Compound, System, Method, Remark, Result
TaBr₅ adsorbed on hydroxylated α-cristobalite SiO₂(101) with 4.9 single Si–OH groups per nm², "molecular adsorption, coverage 0.61 nm⁻²", r²SCAN+rVV10, -, surface preparation energy (distortion to the adsorption geometry) 0.18 eV; adsorbate preparation energy 0.37 eV; interaction energy of adsorbate and substrate frozen in their adsorbed geometries -1.66 eV; change in nonlocal dispersion energy on adsorption -0.50 eV; zero-point vibrational energy difference upon adsorption 0.01 eV; highest adsorbate harmonic frequency 269 1/cm
"Pt(MeCp)Me3 adsorbed on Si(100)-(2×1), with one H on each dimer atom", "molecular adsorption, coverage 0.85 nm⁻²", r²SCAN+rVV10, -, surface preparation energy (distortion to the adsorption geometry) 0.00 eV; adsorbate preparation energy 0.01 eV; interaction energy of adsorbate and substrate frozen in their adsorbed geometries -0.51 eV; change in nonlocal dispersion energy on adsorption -0.42 eV
SiMeCl3 adsorbed on bare α-Al2O3(0001), "molecular adsorption, coverage 0.73 nm⁻²", r²SCAN+rVV10, "at best metastable, as a reacted form is lower in r2SCAN+rVV10", surface preparation energy (distortion to the adsorption geometry) 0.16 eV; adsorbate preparation energy 0.08 eV; interaction energy of adsorbate and substrate frozen in their adsorbed geometries -1.16 eV; change in nonlocal dispersion energy on adsorption -0.35 eV
"aniline adsorbed on hydroxylated monoclinic HfO2(-111), with 2.3 terminal OH and 2.3 bridging OH per nm²", "coverage 0.76 per nm², intact", r²SCAN+rVV10, -, surface preparation energy (distortion to the adsorption geometry) 0.24 eV; adsorbate preparation energy 0.03 eV; interaction energy of adsorbate and substrate frozen in their adsorbed geometries -1.96 eV; change in nonlocal dispersion energy on adsorption -0.46 eV